Calculated properties

According to vdW-DF3-opt2, the (010) surface of TiV6Mo5 [Cmmm] (6.5 Å film) (remark: doubtful: it includes the strain energy of another functional's geometry) has a surface energy of 2.97 J/m2.

According to DFT-PBEsol, a substitutional Si impurity at the Al site (Si_Al) in AlAu4MgZn2 [R-3m] (1/4 substitution) has a substitution energy of 1.39 eV.

According to r²SCAN+SOC, the (110) surface of Sc3RhAu2 [P4/mmm] (9.3 Å film) (remark: doubtful) has a density of states within about 0.2 eV of the Fermi level of 0.650 states/eV per atom.

At the DFT-HSE06 level, the (11-20) facet of Pd4Sc2YZn [R-3m] (11.4 Å thick) shows a density of states within about 0.2 eV of the Fermi level of 0.557 states/eV per atom.

At the DFT-PBEsol level, the (110) surface of L10 NiFe [P4/mmm] (3.5 Å film) shows a theoretical band gap of 0.00 eV.

According to DFT-r2SCAN, the (11-20) facet of PtSrZn [P-6m2] (10.8 Å thick) has a surface energy of 0.94 J/m2.

At the TM level, a neutral missing Pt atom (v_Pt) (next to 10 Pt and 2 Te) in Pt8Te [I4/mmm] (supercell of 27 atoms, under platinum-rich conditions) (remark: doubtful: it includes the strain energy of another functional's geometry) shows a defect formation energy of 0.77 eV.

At the DFT-PBEsol level, GeSeSnTe [R3m] shows an energy of formation of -0.26 eV/atom.